| Crystal | System | Theory | Mean length of its Cu-Cu bonds to the surface (before the kick) [Å] | Mean length of its Cu-Cl bonds to the surface (before the kick) [Å] | Bader charge of the kicked Cu (before the kick) [e] | Mean Bader charge of the Cl bonded to it (before the kick) [e] | Mean Bader charge of the Cu bonded to it (before the kick) [e] |
|---|---|---|---|---|---|---|---|
| initially clean Cu(111) surface with Cl at a coverage of 9.1 × 10¹⁴ cm⁻² | recoil ejection of Cu from the surface, Cu launched straight out along the surface normal, 9×Cu-Cu + 3×Cu-Cl bonds, 1.60 Å under the highest atom, A = 0.66 nm², T = 0 K | r²SCAN | 2.60 | 2.50 | 0.36 | -0.48 | 0.16 |